Computed values

Compound  Space group  System  Functional  Result
Mo3FeS4  P-1  (001) face, Fe termination above S, from the bulk band edges  r2SCAN  electron affinity 4.70 eV
ZnHg3S4  P-43m  Fe_Zn center  HSE06  (0/+) donor level above the valence band 0.59 eV; donor ionization energy (0/+) 0.45 eV